Simulation summary

With PET-OMat-S (machine-learned potential), we obtain for vanadium on the Hf site in Mo4ZrHf in No. 216 (site fraction 1/4) a ΔE_sub of 1.6 eV.
Calculations on As_Te in MoSeTe in No. 187 (site fraction 1/8) with DFT-LDA (remark: doubtful: it includes the strain energy of another functional's geometry) yield a ΔE_sub of 0.6 eV.
Calculations on Mo_Nb in AlB2-type niobium diboride (site fraction 1/8) with r2SCAN meta-GGA yield a ΔE_sub of 1.4 eV.
Calculations on P substituting for S in In2Ga2SSe3 in P3m1 (1 in 4) with r2SCAN meta-GGA (remark: doubtful: it includes the strain energy of another functional's geometry) yield a ΔE_sub of 1.5 eV.
Calculations on S_C in rock-salt vanadium monocarbide (site fraction 1/16) with DFT (PBEsol) yield a ΔE_sub of 0.3 eV.
Calculations on Zn_Sn in SnInAg6 in No. 123 (site fraction 1/4) with DFT (PBE) (remark: doubtful) yield a ΔE_sub of 0.0 eV.
With MACE-MPA-0 (machine-learned potential), we obtain for P_O (site 5 of 5) in NbTaO5 in No. 6 (site fraction 1/20) (remark: doubtful) a ΔE_sub of 6.1 eV.
Calculations on C_N in wurtzite indium(III) nitride in No. 186 (site fraction 1/18) with DFT-LDA yield a ΔE_sub of 3.6 eV.
Calculations on As_Si (site 5 of 9) in GeSi9 in No. 160 (site fraction 1/36) with DFT (PBEsol) yield a ΔE_sub of 0.3 eV.
Calculations on Sn_Ti in TaTiSr2O6 in No. 123 (site fraction 1/4) with revPBE (remark: doubtful: it includes the strain energy of another functional's geometry) yield a ΔE_sub of 6.3 eV.
Calculations on Nb substituting for Ti in TiTaSi4 in F222 (1 in 6) with r2SCAN meta-GGA yield a ΔE_sub of 0.2 eV.
Calculations on Fe_Mn in GaTlCo4Mn2 in No. 166 (site fraction 1/8) with SevenNet-l3i5 (machine-learned potential) yield a ΔE_sub of 0.2 eV.
With optB86b-vdW, we obtain for Cl substituting for Se in KMo3Se3 in P63/m (1 in 12) (remark: doubtful: it includes the strain energy of another functional's geometry) a ΔE_sub of 0.5 eV.
With PET-OMat-S (machine-learned potential), we obtain for Zn_Li in lithia in No. 225 (site fraction 1/16) a ΔE_sub of 3.6 eV.
With PET-OMAD-S+D3(BJ) (machine-learned potential), we obtain for Ge_Ga (site 2 of 6) in Ga6As5Bi in No. 8 (site fraction 1/18) a ΔE_sub of 0.8 eV.
Calculations on Fe_Ni in NiCoB in No. 46 (site fraction 1/8) with SevenNet-0 (machine-learned potential) yield a ΔE_sub of -0.1 eV.